Calculations on monoclinic Si3CO8 (C2) with DFT (r2SCAN) yield a Debye temperature from elastic constants of 478.6 K.
Calculations on tetragonal In2Al2SbAs3 (P-4m2) with DFT-PBEsol yield a Debye temperature from elastic constants of 270.9 K.
Calculations on tetragonal TaIr2Cu (I4/mmm) with DFT-PBEsol yield a Debye temperature from elastic constants of 347.4 K.
Calculations on orthorhombic ScPdAg (Cmcm) with DFT-PBEsol yield a Debye temperature from elastic constants of 279.8 K.
With PET-OMat-S (machine-learned potential), we obtain for In2AlAs3 (C2221) a Debye temperature from elastic constants of 270.4 K.
With DFT-PBEsol, we obtain for monoclinic TiSn3S6Se2 (C2/m) a Debye temperature from elastic constants of 265.9 K.
Calculations on trigonal NaRhSe2 (P-3m1) with DFT-PBEsol yield a Debye temperature from elastic constants of 277.9 K.
Calculations on rhombohedral HgHfCl6 (R-3) with DFT-PBEsol yield a Debye temperature from elastic constants of 163.6 K.
Calculations on monoclinic AlB3P3As (Pm) with PET-OMAD-S (machine-learned potential) yield a Debye temperature from elastic constants of 679.7 K.
Calculations on Sc3Te2S2 (C2/m) with DFT (r2SCAN) yield a Debye temperature from elastic constants of 329.7 K.
With PBEsol+SOC, we obtain for tetragonal PbAl2S4 (I422) a Debye temperature from elastic constants of 283.0 K.
With DFT-PBEsol, we obtain for monoclinic Ge3SnO8 (C2/m) a Debye temperature from elastic constants of 658.7 K.